Computed values

alpha-quartz silicon dioxide, C_{O}–Na_{i} pair, charge 0, spin 1/2, about C1 symmetry, nucleus: Si with 3 O at 1.61 to 1.62 Å and 1 C at 1.82 Å, 1.82 Å from the atom with the most spin by PBEsol on HSE06 geometries (remark: the isotropic part lacks core polarization) → ²⁹Si isotropic hyperfine coupling constant 39.7 MHz, A_dip(²⁹Si) (A∥ = A_iso + 2A_dip) -1.18 MHz
hydroxylated monoclinic HfO2(-111), with 2.3 terminal OH and 2.3 bridging OH per nm², surface Hf atom (bonded to 6 O, and to O of the adsorbate; 1.5 Å below the adsorbate-free surface's top heavy atom) beside the adsorbed product of the step O-H* + O-MoO2Cl* → (O)2MoO2* + HCl (earlier: MoO2Cl2 binds at O-H and loses Cl as HCl), coverage 0.76 per nm² by r2SCAN on r2SCAN+rVV10 geometries (remark: the product may have lower forms) → Bader effective charge of hafnium in the ground state 2.68 e, Bader charge on Hf in the core-hole state, including the charge of the hole 2.83 e